r2SCAN+rVV10 predicts that Cl$_5$La$_4$Mn (#12) has a saturation magnetization of 0.080 T and a Fermi-level spin polarization of 36 %.
r2SCAN+U+rVV10 gives Cl$_8$CsMgMn$_2$ (#147) a saturation magnetization of 0.33 T and a Fermi-level spin polarization of 100 %.
r²SCAN predicts that GaNiTi (#189) has a saturation magnetization of 0.10 T and a Fermi-level spin polarization of 55 %.
r2SCAN+U gives Ca2ZnFeO6 (R-3) a saturation magnetization of 0.22 T and a Fermi-level spin polarization of 96 %.